{"formula": "Rb4I3BrF4", "sg": "Amm2", "case": "+1% strain applied along the [001] axis", "xc": "PBEsol", "lowest zone-centre optic mode frequency (negative when imaginary) [cm-1]": 31.27, "average high-frequency dielectric constant": 3.041, "long-wavelength refractive index n∞ averaged over polarisation directions": 1.744}
{"formula": "Au2ThNa2Se4", "sg": "C2/m", "xc": "r2SCAN", "remark": "doubtful: the gap is so narrow that the bands may be inverted", "direction-averaged hole mass mh (harmonic mean) [m_e]": 0.213}
{"formula": "GeSi5C2", "sg": "Pmm2", "case": "+2.4% strain applied along the [100] axis", "xc": "r²SCAN+SOC", "volume per atom [A^3/atom]": 15}
{"formula": "Cd3Zn2S2Te3", "sg": "Imm2", "xc": "LDA", "theoretical minimum direct band gap [eV]": 0.502}
{"formula": "YGeNO2", "sg": "Imma", "xc": "PBEsol", "direction-averaged hole mass mh (harmonic mean) [m_e]": 0.725}
{"formula": "rocksalt niobium carbide", "case": "biaxially strained by +2% in the (110) plane", "xc": "SOGGA", "remark": "doubtful", "energy relative to the unstrained structure [meV atom⁻¹]": 16.80}
{"formula": "TaSc2LiO6", "sg": "R3", "case": "(0001)-plane biaxial strain: +2.25%, cell clamped out of plane", "xc": "HSE06", "remark": "without LO-TO splitting", "ω_max(Γ) [cm-1]": 741}
{"formula": "Zn2SeTe", "sg": "P3m1", "xc": "r2SCAN", "lowest zone-centre optic mode frequency (negative when imaginary) [cm-1]": 28.95}
{"formula": "Ag2Rh3Sb", "sg": "P-3m1", "xc": "PBEsol", "C33 [GPa]": 335.1, "C44 [GPa]": 44.30, "Poisson's ratio (Hill)": 0.375, "longitudinal sound speed in the polycrystalline material [km s⁻¹]": 4.723, "S-wave velocity of the polycrystalline material [km s⁻¹]": 2.113, "Debye temperature derived from elastic moduli [K]": 284.9}
{"formula": "Ti2Sn", "sg": "I4/mmm", "xc": "PBEsol+DMFT", "largest lasting magnetic moment of any d shell in the paramagnetic regime [μ_B]": 0.170, "largest unscreened (instantaneous) d-shell local moment [μ_B]": 1.679, "effective mass enhancement": 1.219}
{"formula": "AgPt5", "sg": "Cmmm", "xc": "LDA", "remark": "doubtful: it includes the strain energy of another functional's geometry", "formation energy [eV per atom]": 0.0}
{"formula": "Cu8Pt3Ni", "sg": "P-3m1", "xc": "LDA", "remark": "doubtful: it includes the strain energy of another functional's geometry", "formation energy [eV per atom]": -0.1}
{"formula": "Rb2MnF5Br", "sg": "I4mm", "xc": "HSE06", "total magnetic moment per atom [μ_B/atom]": 0.3}
{"formula": "Nb3BeTa2", "sg": "R-3m", "xc": "PBEsol", "remark": "without LO-TO splitting", "ω_max(Γ) [cm-1]": 600}
{"formula": "CuPtZr4", "sg": "I422", "xc": "r²SCAN-L", "theoretical bandgap [eV]": 0.0}
{"formula": "VMg2O4", "sg": "C2/m", "xc": "r2SCAN", "arithmetic mean of the Voigt and Reuss shear moduli [GPa]": 47.75, "Hill-averaged Young's modulus [GPa]": 129.5, "largest local magnetic moment (spin contribution) [μ_B]": 0.862, "Poisson's ratio (Hill)": 0.355, "longitudinal sound speed in the polycrystalline material [km s⁻¹]": 7.894, "S-wave velocity of the polycrystalline material [km s⁻¹]": 3.738}